{"compound": "TiPt2S3Se3", "space_group": "P3m1", "system": "+0.8% biaxial strain in the (0001) plane", "method": "rev-vdW-DF2", "near-Fermi-level density of states (DOS, window half-width ≈ 0.2 eV) [states/eV per atom]": 0.213, "E_strain [meV/atom]": 1.171, "mean in-plane stress σ∥ (positive = tensile) [GPa]": 1.171}
{"compound": "cubic Y₂AuIr", "space_group": "Fm3̄m, cubic", "method": "r2SCAN meta-GGA", "calculated VBM–CBM gap [eV]": 0.00}
{"compound": "Te2AsPCl2", "space_group": "Cm", "method": "HSE06+D3(BJ)", "calculated VBM–CBM gap [eV]": 1.26}
{"compound": "anatase titania", "system": "+1.5% shear strain between [001] and [110]", "method": "Buckingham (force field)", "E_strain [meV/atom]": 0.201, "shear stress σs [GPa]": 0.380}
{"compound": "Cd6HgS7", "space_group": "R3m", "method": "AM05", "remark": "doubtful: it includes the strain energy of another functional's geometry", "heat of formation [eV per atom]": -0.54}
{"compound": "RhCu5", "space_group": "P4/mmm", "method": "DFT (PBEsol)", "near-Fermi-level density of states (DOS, window half-width ≈ 0.2 eV) [states/eV per atom]": 0.682, "energy relative to the C2/m phase [meV/atom]": 16.09}
{"compound": "rhombohedral H₄MnAs₃NS₆", "space_group": "R3, rhombohedral", "system": "+2.25% biaxial strain in the (0001) plane", "method": "r2SCAN+rVV10", "directionally averaged hole effective mass (harmonic mean) [m0]": 2.082, "largest local spin magnetic moment μ_spin [Bohr magnetons]": 4.440, "E_strain [meV/atom]": 4.114, "mean in-plane stress σ∥ (positive = tensile) [GPa]": 1.572}
{"compound": "tetragonal La₂CoAg", "space_group": "P4/mmm, tetragonal", "method": "PET-OMat-S (machine-learned potential)", "heat of formation [eV per atom]": -0.14}